Simulation summary

formula	case	method	remark	WF [eV]
Re3S4Se2	two-dimensional (2D) nanosheet	DFT (PBE)	-	4.16
ZrSnSe4	sheet	DFT (PBE)	-	5.87
HfTe2	two-dimensional (2D) nanosheet	WC	-	4.73
ZrTe5	two-dimensional (2D) nanosheet, biaxial strain ε∥ = +0.8%	TPSS	-	4.45
ZrTi3Te4P2	sheet, +1.5% biaxial strain in its plane	DFT (PBEsol)	-	5.11
Hf2Te2P	sheet	r2SCAN meta-GGA	-	4.97
C	two-dimensional (2D) nanosheet, biaxial strain ε∥ = +2.4%	DFT (PBEsol)	doubtful	4.51
NbWS4	two-dimensional (2D) nanosheet, biaxial strain ε∥ = +2%	DFT-LDA	-	6.23
WVSSe3	sheet	RPBE+SOC	doubtful	5.14
Ti4S4Te3Se	two-dimensional (2D) nanosheet	DFT-LDA	-	5.01
TiBr3	two-dimensional (2D) nanosheet	DFT (PBEsol)	-	4.87
CrNbSe4	two-dimensional (2D) nanosheet, biaxial strain ε∥ = +2.4%	HSE06 hybrid DFT	doubtful: this k-mesh is coarse for a metal	5.68